| formula | system | functional | remark | log10 of the forward rate constant in s⁻¹ (200 °C, per site at unit coverages) | log10 of the forward rate constant in s⁻¹ (300 °C, per site at unit coverages) | log10 of the forward rate constant in s⁻¹ (400 °C, per site at unit coverages) | log10 of the backward rate constant in s⁻¹ (300 °C, per site at unit coverages) |
|---|---|---|---|---|---|---|---|
| reaction Mo(acac)* + O* → Mo(CH3C(O)CHC(CH2)O)* + OH* on Mo(321) | acac: acetylacetonate | harmonic transition-state theory on rev-vdW-DF2 | this method missed its lab check on barriers; the barrier may be too low, as DFT didn't follow the whole path | 0.6 | 2.6 | 4.1 | 3.2 |